Calculated properties

DFT-LDA run on La8SnBi4Te3 in R-3m, Mo-for-Bi substitution (site 1 of 2), sublattice concentration 1/8 finished: DOS within ~0.4 eV of EF = 0.450 states/eV per atom